reaction CH3* → CH2* + H* on Al-terminated γ-TiAl(110) precovered with 10.2 CH3 per nm², supercell area of 1.37 nm²
functional: rev-vdW-DF2
remark: this method missed its lab check on clean surfaces' barriers; the surface itself rearranges; the layer rearranges into a lower form than its reference; the layer has a lower arrangement that the search missed; counts from the reactant's rearranged layer; the top may be too high, as its layer is in a higher form than the reactant's; may include a further rebuilding of the surface
activation barrier from the adsorbed reactant: 0.48 eV
reverse activation barrier from the separately adsorbed products: 1.54 eV

HfO2 (No. 29), defect pair of tantalum incorporated on the hafnium sublattice and lanthanum incorporated on the hafnium sublattice, charge -1, spin 1/2, about C1 symmetry, nucleus: Ta with 7 O at 1.94 to 2.26 Å, part of the defect and with the most spin
functional: r2SCAN on HSE06 geometries
remark: the electron may be partly the host's own
net spin on the atom (in its Voronoi cell): 0.637 electrons

Cs adatom on free-standing monolayer 2H-WSe2
functional: r2SCAN+rVV10 with spin–orbit coupling
remark: a shallow level, mostly set by the cell's size; depends on the cell's size; such values missed their lab check
transition level above valence band (+1/0): 1.08 eV
transition level below conduction band (+1/0): 0.33 eV
transition level relative to the vacuum level (+1/0): -4.01 eV

Sr+Ti co-substituted AlN in the zinc blende structure (cation site fractions: Sr 16.7%, Ti 16.7%), no applied stress, one SQS realization with cell contents Al32Sr8Ti8N48
functional: HSE06 on r2SCAN+rVV10 geometries
remark: this method missed its lab check
computed band gap (counting any defect levels): 2.61 eV